Q: What does RPBE give for LaY$_3$O$_6$ (space group R3)?
A: The theoretical direct band gap is 4.766 eV.